Computed values

* tetragonal ZrSiO4 (space group I41/amd), substitutional nitrogen impurity at the oxygen site complexed with a substitutional nitrogen impurity at the oxygen site, charge +1, spin 1/2, about C1 symmetry, nucleus: Zr with 6 O at 2.06 to 2.42 Å and 2 N at 2.16 to 2.25 Å, 2.16 Å from the atom with the most spin: r²SCAN on HSE06 geometries (remark: a lower, rearranged state exists; the isotropic part is numerically unsure by about 3 MHz; the isotropic part lacks core polarization; in a test radical the isotropic part was over 25% off the all-electron value) ⁹¹Zr isotropic hyperfine coupling constant 7.98 MHz
* monoclinic ZrO2 (space group P21/c), substitutional chlorine impurity at the oxygen site complexed with a substitutional lanthanum impurity at the zirconium site, charge +1, spin 1/2, on the O site with 3 Zr at a mean 2.09 Å, about C1 symmetry, nucleus: Zr with 6 O at 2.04 to 2.23 Å and 1 Cl at 2.60 Å, 4.94 Å from the atom with the most spin: r²SCAN on HSE06 geometries (remark: this charge is never the stable one; the isotropic part is numerically unsure by about 3 MHz; the isotropic part lacks core polarization; in a test radical the isotropic part was over 25% off the all-electron value) ⁹¹Zr isotropic hyperfine coupling constant -8.44 MHz
* ordered Hf0.5Zr0.5O2 (space group Pc), substitutional gallium impurity at the hafnium site complexed with interstitial hydrogen, polar orthorhombic phase, Hf and Zr in alternate (001) planes, charge -1, spin 1/2, about C1 symmetry, nucleus: Zr with 7 O at 2.03 to 2.28 Å, 3.28 Å from the atom with the most spin: PBEsol on HSE06 geometries (remark: this charge is never the stable one; the isotropic part is numerically unsure by about 3 MHz; the isotropic part lacks core polarization) ⁹¹Zr isotropic hyperfine coupling constant -4.00 MHz
* α-quartz SiO2 (space group P3221), Zr on Si's site next to Zr on Si's site, charge +1, spin 1/2, about C1 symmetry, nucleus: Zr with 6 O at 1.90 to 2.83 Å, part of the defect, 2.17 Å from the atom with the most spin: DD-PBE0 on HSE06 geometries (remark: the isotropic part is numerically unsure by about 3 MHz; the isotropic part lacks core polarization) ⁹¹Zr isotropic hyperfine coupling constant 19.0 MHz